Task: estimate the HSE06 on r2SCAN geometries result for an O vacancy (charge +1; the missing O was bonded to 1 In, 1 Ga and 2 Zn; nearest metals Ga at 1.8 Å, Zn at 1.9 Å, In at 2.5 Å, Zn at 2.8 Å and Ga at 3.6 Å) in a-InGaZnO4 obtained at a quenching rate of 3 K ps⁻¹ (remark: not checked against measurements; a learned potential made the glass; it may ionize in a larger cell; this form is never the stable one in HSE06).
Answer: RMS field spread σB of the whole In, Ga and H EPR hyperfine pattern about its center of gravity 107.1 mT, residual In, Ga and H hyperfine-induced ESR width without the dominant nucleus (SD of the full spectrum about its centre) 26.8 mT and spin-density participation ratio normalised to a cell of about 170 atoms 0.035